DFT results

formula; case; functional; remark; result
polar orthorhombic (Pca21) HfO₂ with Al on 12.5% of the cation sites and compensating vacancies on 3.12% of the O sites, with the dopants filling adjacent cation planes in turn, normal to the polar phase's b axis; stress-free, Hf28Al4O62 cell, single domain, axis 1 the long one and 3 along the polarization as counted from fluorite; DFT-r2SCAN; not checked against measurements; "elastic constant C11 333 GPa; elastic constant C22 375 GPa; elastic constant C33 361 GPa; elastic constant C23 120 GPa; elastic constant C13 95 GPa; elastic constant C12 128 GPa"
gaseous AsH2(SMe); name: (methanethiolato)arsine; ωB97X-D3(BJ); -; "Hirshfeld charge on the As atom 0.11 e; Hirshfeld charge on each lone H on the central As -0.02 e; Hirshfeld charge on the methanethiolato ligand -0.08 e"